Simulation summary

Formula & Symmetry & Case & Functional & Remark & Result \\
\hline
Ga2Te3 & I-4 & Si on Ga's site & the study of a defect (r²SCAN+rVV10, against HSE06's band edges) & - & defect's formation energy in mid-gap, under the growth that favours it -0.24 eV \\
K$_{4}$V$_{2}$O$_{7}$ (tetrapotassium divanadate) & No. 19 & - & r²SCAN & - & density 2.54 g/cm³; energy above competing phases -12 meV/atom; cohesive energy 4.98 eV/atom \\
Cu$_{3}$Sb (copper(I) antimonide) & No. 194 & (11$\bar{2}$0) facet & r²SCAN+rVV10 & - & surface energy 1.00 J/m2 \\
CsNO$_{3}$ (caesium nitrate) & No. 167 & - & r²SCAN+rVV10 & - & net moment 0.00 μB/atom \\
Sr$_{2}$CoRuO$_{6}$ & No. 127 & - & r²SCAN & - & energy of formation -2.06 eV/atom \\
Li$_{2}$Ni$_{3}$O$_{6}$ & No. 12 & - & r²SCAN & - & density 4.81 g/cm³; energy above competing phases 36 meV/atom; cohesive energy 4.49 eV/atom \\
(10$\bar{1}$2) BaZrGe$_{3}$O$_{9}$ surface & No. 188 & - & r²SCAN & - & surface energy 1.21 J/m2 \\
CsAlTe$_{2}$ & No. 122 & - & r²SCAN+rVV10 & - & density 4.44 g/cm³; energy above competing phases 53 meV/atom; cohesive energy 3.33 eV/atom \\
BiSiTe$_{3}$ & No. 148 & - & r²SCAN+rVV10 & - & energy of formation -0.22 eV/atom \\
Sr4ZrTiGe2O12 & P3221 & - & r²SCAN & - & bulk modulus 185 GPa \\
In$_{3}$Se$_{4}$S & No. 156 & - & r²SCAN+rVV10 & the magnetic order is undecided & net moment 0.12 μB/atom \\
Sc$_{2}$Se$_{2}$S & No. 12 & - & r²SCAN & - & net moment 0.00 μB/atom \\
BaBi$_{2}$O$_{6}$ & No. 162 & - & the study of doping limits (r²SCAN, against HSE06's band edges) & - & n-type doping limit below the conduction-band bottom -1.13 eV \\
(010) Cu$_{3}$MoAsSe$_{3}$ surface & No. 28 & - & r²SCAN & - & surface energy 0.68 J/m2 \\
Ti3Ni2Zn & Fd-3m & - & r²SCAN & the magnetic order is undecided & net moment 0.14 μB/atom \\
NaMg$_{2}$Ta$_{3}$Re$_{2}$ & No. 123 & - & r²SCAN & - & density 10.47 g/cm³; energy above competing phases 325 meV/atom; cohesive energy 5.40 eV/atom; states at Fermi level 0.64 per eV per atom \\
(10$\bar{1}$0) NiAs-type aluminium arsenide surface & No. 194 & - & r²SCAN & - & surface energy 0.80 J/m2 \\
Co3NiSi4 & Pm & - & r²SCAN & - & bulk modulus 195 GPa \\
Ba$_{2}$Ti$_{5}$O$_{7}$N$_{2}$ & No. 42 & - & r²SCAN & - & volume 12.2 Å³/atom \\
Mn$_{3}$Al$_{4}$Si$_{3}$ & No. 129 & - & r²SCAN & - & volume 12.4 Å³/atom \\
Cu$_{3}$Ga$_{2}$Al$_{9}$O$_{18}$ & No. 2 & - & r²SCAN & or more & hole mass in the heaviest direction 50 mₑ \\
(10$\bar{1}$0) La$_{3}$Ni$_{2}$RhZn$_{3}$ surface & No. 189 & NSP calculation & r²SCAN & - & surface energy 1.07 J/m2 \\
vacancy-ordered double perovskite cesium hexaiodohafnate & - & - & r²SCAN+rVV10 & - & net moment 0.00 μB/atom \\
NiRe2O8 & P-3m1 & - & r²SCAN+U+rVV10 & - & energy of formation -1.70 eV/atom \\